DFT results

| compound | case | method | result |
|---|---|---|---|
| the gas-phase protolysis Rh(CH2CHCHCH2)Cp + HCl → Rh(CH2CHCHCH2)Cl + CpH | - | ωB97X-D3(BJ) | Rh–C bond distance (reacting bond, first reactant) 2.20 angstrom; BO_Mayer(Rh–C) of the reacting bond in reactant 1 1.89; q_Hirshfeld(Rh) in the first reactant 0.34 e; second reactant's reacting H–Cl bond length 1.28 angstrom; Mayer bond order of the reacting H-Cl bond in the second reactant 0.99 |
| the transition state of the gas-phase ligand exchange Rh(MeCp)(chd) + AlCl3 → Rh(chd)Cl + Al(MeCp)Cl2 | singlet path, step 1 of 2; chd: 1,3-cyclohexadiene | ωB97X-D3(BJ) | interatomic distance R(Rh-C) for the bond cleaved during the reaction 2.18 angstrom; MBO of the Rh–C bond that breaks in the reaction 1.21; interatomic distance R(Al-Cl) for the bond cleaved during the reaction 2.16 angstrom; MBO of the Al–Cl bond that breaks in the reaction 0.91; Rh-Cl bond distance (bond that forms during the reaction) 2.81 angstrom; MBO of the Rh–Cl bond that forms in the reaction 0.23 |
| the gas-phase ligand exchange Rh(Me-amd)(CO)2 + Al(CH3)3 → Rh(CH3)(CO)2 + Al(Me-amd)(CH3)2 | Me-amd: N,N'-dimethylacetamidinate | ωB97X-D3(BJ) | r(Rh–C) for the bond formed in the first product 2.04 angstrom; Rh–C Mayer bond order in the first product (new bond) 0.86; q_Rh (Hirshfeld, product 1) 0.23 e; newly formed Al–N bond distance in product 2 1.94 angstrom; Mayer bond order between the newly bonded Al and N atoms in the second product 1.28; partial atomic charge of aluminum in the second product (Hirshfeld method) 0.49 e |